Computed values

[DFT (r2SCAN)] Co₄LiP₁₂ (Im3̄, no. 204): compression modulus = 153 GPa
[DFT (r2SCAN)] AlCo₄Sc₃ (I4/mmm, no. 139): atomic volume = 14 Å3/atom